First-principles data

With r2SCAN, we obtain for Ga$_2$InPdSc$_4$ [#166] a mean Bader basin volume (Sc) of 12.1 Å³, a mean Bader basin volume (Pd) of 27.2 Å³, a mean Bader basin volume (In) of 29.0 Å³ and a mean Bader basin volume (Ga) of 25.7 Å³.
With r2SCAN, we obtain for Ge$_2$Hf$_2$Pt [#12] a permittivity at 633 nm (ε1) of 7.3 and a permittivity at 633 nm (ε2) of 20.
With r2SCAN, we obtain for Ti5RhZn4 [P4/mmm] a resistivity times mean free path along worst axis of 55.3 ×10⁻¹⁶ Ω m².
Calculations on NaAg2SbS4 [I-42m] with r2SCAN+rVV10 yield a mean Bader charge (Na) of 0.87 e, a mean Bader charge (Ag) of 0.43 e, a mean Bader charge (Sb) of 1.65 e and a mean Bader charge (S) of -0.84 e.
With r2SCAN, we obtain for BaO$_{12}$Pd$_3$Rh$_4$ [#204] a highest NQR line (O) of 1.87 MHz.
Calculations on ordered Hf$_{1.5}$Zr$_{1.5}$In [#47] with r2SCAN yield a colour CIELAB (L*) of 80, a colour CIELAB (a*) of 4, a colour CIELAB (b*) of 3 and a colour CIELAB (C*) of 5.
Calculations on Ca$_2$CdNpO$_6$ [#146] with r2SCAN+U yield an electrons per atom (filled shells, Cd 4d) of 9.9, a band centre from the valence band top (filled shells, Cd 4d) of -6.33 eV, an electrons per atom (filled shells, Np 6d) of 1.7, a band centre from the valence band top (filled shells, Np 6d) of -3.01 eV, an electrons per atom (filled shells, Np 5f) of 3.5 and a band centre from the valence band top (filled shells, Np 5f) of -1.24 eV.
With r2SCAN, we obtain for Ir$_3$Pd [#139] an interband ε2 (3 eV) of 17 and an interband ε2 (5 eV) of 4.9.
With r2SCAN, we obtain for VMnIr6 [P4/mmm] a wavelength (dip in reflectance) of 720 nm and a reflectance (dip in reflectance) of 67 %.
With r2SCAN+rVV10 shifted to the HSE06 gap, we obtain for Pm2PrLi3Te6 [C2/m] a refractive index at 589 nm (perpendicular to the ab plane) of 3.14, a refractive index at 589 nm (along b) of 3.36 and a refractive index at 589 nm (along a) of 3.36.
Calculations on MnTa$_2$ [#63] with r2SCAN yield an interband ε2 (0.5 eV) of 29, an interband ε2 (0.75 eV) of 35, an interband ε2 (1 eV) of 36, an interband ε2 (1.25 eV) of 37, an interband ε2 (1.5 eV) of 37 and an interband ε2 (2 eV) of 33.
Calculations on MnPdRhS$_4$ [#74] with r2SCAN yield a mean Bader charge (Mn) of 1.30 e, a mean Bader charge (Pd) of 0.33 e, a mean Bader charge (Rh) of 0.60 e and a mean Bader charge (S) of -0.56 e.
With r2SCAN, we obtain for BaRhZn2Ge [P4/mmm] a calculated band gap of 0.0 eV.
With r2SCAN, we obtain for GaNbO$_6$Sr$_2$ [#225] an electron density of states mass of 5.9 m_e, an effective density of conduction states at 300 K of 3.6e+20 per cm³, a distance to the next conduction band of 0.00 eV, a hole mass of 1.9 m_e, a hole density of states mass of 5.4 m_e and an effective density of valence states at 300 K of 3.1e+20 per cm³.
Calculations on MoNbSi [#62] with r2SCAN yield an absorption of a small sphere in water (400 to 700 nm) of 11 μm²/μm³ and an absorption of a small sphere in water (700 to 1350 nm) of 5.0 μm²/μm³.
With r2SCAN, we obtain for Au$_3$Ca$_4$Pt [#25] a resistivity times mean free path along worst axis of 27.8 ×10⁻¹⁶ Ω m².
Calculations on CuInSTe [#24] with r2SCAN+rVV10 shifted to the HSE06 gap yield a calculated onset above band gap of 0.05 eV, an onset of direct absorption at 10 per μm of 2.07 eV, a direct absorption at 589 nm of 11 per μm and an efficiency of an ideal solar cell 0.5 μm thick by direct absorption of 25.2 %.
With r2SCAN, we obtain for CuIr$_2$Te$_4$ [#227] a states at the Fermi level per eV per atom of its element (Cu 3d) of 0.25, a states at the Fermi level per eV per atom of its element (Ir 5d) of 0.54, a states at the Fermi level per eV per atom of its element (Te 5s) of 0.003 and a states at the Fermi level per eV per atom of its element (Te 5p) of 0.66.
With r2SCAN + SOC, we obtain for orthorhombic MnP [#62] a magnetic anisotropy constant of 0.59 MJ/m³ and a magnetic anisotropy energy of 0.091 meV per magnetic atom.
With r2SCAN, we obtain for GeLa$_2$Pt$_8$ [#38] a mean Bader basin volume (La) of 20.1 Å³, a mean Bader basin volume (Pt) of 19.5 Å³ and a mean Bader basin volume (Ge) of 13.5 Å³.
With r2SCAN+rVV10, we obtain for InPS4 [P21/c] a formation energy of -0.5 eV/atom.
With r2SCAN, we obtain for Au$_6$GaPd [#139] a shear modulus of 26.2 GPa, a Young's modulus of 74.2 GPa, a Poisson ratio of 0.42, a density of 16.7 g/cm³, a hydrostatic bulk modulus of 148 GPa and a universal anisotropy index of 1.4.
Calculations on BC$_2$Nb$_4$ [#63] with r2SCAN yield a plasma frequency of 3.03 eV, a rms Fermi velocity of 3.58 ×10⁵ m/s, a resistivity times mean free path of 21.0 ×10⁻¹⁶ Ω m², a lowest plasma frequency of 2.67 eV, a highest plasma frequency of 3.56 eV and a resistivity times mean free path along best axis of 17.1 ×10⁻¹⁶ Ω m².
With r2SCAN+rVV10, we obtain for As$_2$Cs$_3$Sc [#72] an energy above hull of 0.0 meV/atom, a cohesive energy of 2.98 eV/atom and a density of 4.15 g/cm³.
Calculations on Ag$_5$Cl$_2$PS$_4$ [#38] with r2SCAN yield a field gradient Vzz (P) of -0.34 ×10²¹ V/m², a field gradient's asymmetry (P) of 0.80, a field gradient Vzz (Cl) of -6.78 ×10²¹ V/m², a field gradient's asymmetry (Cl) of 0.25, a quadrupole coupling size (Cl) of 13.4 MHz and a highest NQR line (Cl) of 6.77 MHz.
With r2SCAN, we obtain for BiSc$_2$ [#129] a plasma frequency of 2.83 eV, a rms Fermi velocity of 3.47 ×10⁵ m/s, a resistivity times mean free path of 22.0 ×10⁻¹⁶ Ω m², a lowest plasma frequency of 1.67 eV, a highest plasma frequency of 3.26 eV and a resistivity times mean free path along best axis of 16.8 ×10⁻¹⁶ Ω m².
With r2SCAN, we obtain for RhSb$_2$ [#14] an elastic constant (C11) of 205 GPa, an elastic constant (C12) of 61.9 GPa, an elastic constant (C13) of 69.3 GPa, an elastic constant (C22) of 256 GPa, an elastic constant (C23) of 57.1 GPa and an elastic constant (C33) of 202 GPa.
With r2SCAN+U shifted to the HSE06 gap, we obtain for CrLi$_5$Mn$_2$O$_8$ [#12] a refractive index at 589 nm (at 22° from c) of 2.12, a refractive index at 589 nm (along b) of 2.31 and a refractive index at 589 nm (at 13° from a) of 2.38.
Calculations on LiN$_2$Pa [#141] with r2SCAN shifted to the HSE06 gap + SOC yield a refractive index at 589 nm (across c) of 2.73 and a refractive index at 589 nm (along c) of 2.82.
Calculations on CaGe$_2$O$_{10}$SrTi$_2$ [#4] with r2SCAN yield a shear modulus of 49.3 GPa, a Young's modulus of 130 GPa, a Poisson ratio of 0.31, a density of 4.41 g/cm³, a hydrostatic bulk modulus of 109 GPa and a universal anisotropy index of 4.1.
Calculations on AgRh$_2$Sn$_4$ [#166] with r2SCAN yield a mean Bader basin volume (Rh) of 20.3 Å³, a mean Bader basin volume (Ag) of 21.2 Å³ and a mean Bader basin volume (Sn) of 21.6 Å³.
With r2SCAN, we obtain for TaNbAuC [R3m] a mean interband ε2 from 800 to 2500 nm of 27.